DFT results

MnHfO3 (R32) was studied in r2SCAN meta-GGA, where its net moment equals 0.00 μB/atom.